Calculated properties

Calculations on an In atom (bonded to 6 O at 2.08 to 2.55 Å) in low-density amorphous InGaZnO₄ (5.53 g/cm³) (defect-free, melt-quenched sample 8) with LAK on r²SCAN geometries (remark: such values missed their lab check, which had only other elements; a learned potential made the glass) yield a ¹¹⁵In quadrupole coupling C_Q (eQV_zz/h) of -187 MHz.
Calculations on H2 adsorbed on methylated amorphous SiO2 (a model of SiOCH), with 2.8 Si-CH3 and 1.4 OH per nm², carrying the product of O-H* + Mo(NtBu)2(NMe2)2 → O-Mo(NtBu)2(NMe2)* + HNMe2 (1.45 nm² surface unit cell, gas-phase pressure of 10 Pa) with transition-state theory on optB88-vdW//r²SCAN+rVV10 (remark: not checked against measurements; one patch of a glass that a learned potential made; the reference surface relaxed to a lower form; the slab may have a lower form) yield a log₁₀ of the equilibrium fractional surface coverage of the undissociated molecule at 250 °C, reactions excluded of -7.9.
Calculations on an O atom (bonded to C and Si) of intact adsorbed (3-aminopropyl)triethoxysilane on hydroxylated m-HfO₂(1̄11) with terminal and bridging OH coverages of 2.3 and 2.3 nm⁻² (surface coverage 0.76 nm⁻²) with r²SCAN on r²SCAN+rVV10 geometries (remark: partly dissociated, with a bond stretched by over 18%; a bond of the surface opens) yield a Bader effective charge of oxygen in the ground state of -1.39 e, a Bader charge of O with the core hole (hole charge included) of -0.79 e and a Bader electrons gained by the adsorbate upon core-hole creation (overestimates the charge transfer) of 0.13.
With PBEsol ΔSCF on r²SCAN+rVV10 geometries, we obtain for a C atom (bonded to 3 H and C) of intact adsorbed Pt(MeCp)Me3 on O(2×2)/Ru(0001) surface with hcp-site O at 1/4 ML coverage (surface coverage 0.99 nm⁻²) (remark: not checked against measurements; partly dissociated, with a bond stretched by over 18%) a core-level C 1s binding-energy shift (relative to C bonded to 3 H and C in gaseous Pt(MeCp)Me3, after adding the adsorbate-free surface's work function) of -0.60 eV.